1. isolated Re⁰–Ir⁰ atom pair, lowest state found, referenced to the free atoms: scalar-relativistic LDA (remark: not checked against measurements; lacks spin-orbit coupling, which matters here) interaction energy (1.8 Å apart) -3.070 eV, interaction energy (2 Å apart) -5.611 eV